DFT results

With r2SCAN meta-GGA, we obtain for an O vacancy with added F near the interface of Si4O5N2 on Si(001) (4.7 Å into the amorphous Si4O5N2 from interface 1) (remark: one site in one model; the defect moves or rebonds away from this site; its rebonding leaves an atom further out short of a bond; not checked against measurements) a binding energy (positive if bound) relative to interstitial F 4.7 Å into the amorphous Si4O5N2 (Fermi level at the VBM of Si) of 2.58 eV.